First-principles data

HSE06 hybrid DFT gives a Si vacancy near the interface of nitrided SiO2 on Si0.75Ge0.25(110) strained to Si (8.5 Å into Si₀.₇₅Ge₀.₂₅ from interface no. 1, site having 3 Ge and 1 Si atoms as bonding partners) (remark: one site in one model; this method missed its lab check) an isotropic Si-29 hyperfine coupling of the atom with the most spin (charge state +1) of -318.3 MHz.
HSE06 hybrid DFT gives near-interface B_Si–H complex in SiO₂/Si(001) model 2 (depth in a-SiO₂ = 0.6 Å, relative to interface 1) (remark: one site in one model; this method missed its lab check) an isotropic Si-29 hyperfine coupling of the atom with the most spin (charge state +1) of -178.1 MHz.
HSE06 hybrid DFT gives H-decorated O vacancy near the interface of amorphous Al₂O₃ on amorphous SiO₂ (depth in a-SiO₂ = 1.7 Å, relative to interface 1) (remark: one site in one model; this method missed its lab check) an isotropic Si-29 hyperfine coupling of the atom with the most spin (charge state 0) of -483.9 MHz.
HSE06 hybrid DFT predicts that interstitial Si near the interface of SiO2 on Si3N4 (2.4 Å into the amorphous Si3N4 from interface 1, bonded to 2 N + 1 O + 1 Si at charge +2, bonded to 2 N + 1 Si at charge -2) (remark: one site in one model; the defect moves or rebonds away from this site; its depth differs with its charge; this method missed its lab check) has an isotropic Si-29 hyperfine coupling of the atom with the most spin (charge state -1) of -679.2 MHz.
HSE06 hybrid DFT gives S-decorated O vacancy near the interface of amorphous La₂O₃ on amorphous SiO₂ (depth in a-La₂O₃ = 0.5 Å, relative to interface 1) (remark: one site in one model; its depth differs with its charge; this method missed its lab check) an isotropic Si-29 hyperfine coupling of the atom with the most spin (charge state -1) of -1127.1 MHz.
HSE06 hybrid DFT predicts that a Ge vacancy near the interface of a HfO₂/SiO₂ bilayer on Si₀.₅Ge₀.₅(001) strained to match Si (1.7 Å from interface 1 toward the Si₀.₅Ge₀.₅ bulk, top (001) Si₀.₅Ge₀.₅/SiO₂ boundary, bonds to 4 Si) (remark: one site in one model; this method missed its lab check) has an isotropic Si-29 hyperfine coupling of the atom with the most spin (charge state -1) of -511.8 MHz.